DFT results

| Compound | Theory | Remark | Result |
|---|---|---|---|
| amorphous Tm0.9Ti0.1O1.55 on 4H-SiC | r2SCAN with hybrid band edges | a learned potential made the glass; this method failed a lab check: barrier for electrons; 4f levels left out | ΔEc (Tm0.9Ti0.1O1.55 relative to 4H-SiC) 0.196 eV |
| interface between Ta5Si3 and Si(001), with segregated As | r2SCAN | - | interface energy 1.51 J/m2 |
| β-Ga2O3/β-(Al0.375Ga0.625)2O3 heterojunction (substrate: β-(Al0.375Ga0.625)2O3(−201)) | a dielectric-dependent hybrid + spin-orbit coupling | - | ΔEc (β-(Al0.375Ga0.625)2O3 relative to β-Ga2O3) 0.597 eV; calculated Eg(β-Ga2O3) 5.210 eV; calculated Eg(β-(Al0.375Ga0.625)2O3) 5.946 eV |
| interface between NbIr and CdZnTe2(001) | r2SCAN | - | interface energy 1.12 J/m2 |
| SiC(110) [F-43m]/tetragonal NiF2(110) junction | r2SCAN+rVV10 | - | interfacial work of separation 1.60 J/m2; shortest film–substrate distance 1.65 Å; interfacial dipole energy -0.35 eV |
| interface between Er3Si5 and Si(111), with segregated F | r2SCAN | - | interface energy -1.55 J/m2 |
| BiAl0.75Ga0.25O3/LaGaO3 on BiAl0.75Ga0.25O3(001) | a dielectric-dependent hybrid + spin-orbit coupling | this method failed a lab check: barrier for electrons | ΔEc (LaGaO3 relative to BiAl0.75Ga0.25O3) 1.284 eV |
| hcp Er(10-10)/zircon-type HfSiO4(101) junction | r2SCAN+rVV10 | - | shortest film–substrate distance 2.22 Å; interfacial dipole energy 1.23 eV |